Computed values

| compound | symmetry | functional | remark | top optical phonon [cm⁻¹] |
|---|---|---|---|---|
| wurtzite magnesium selenide | P63mc | PBEsol+D4 | without LO-TO splitting | 294 |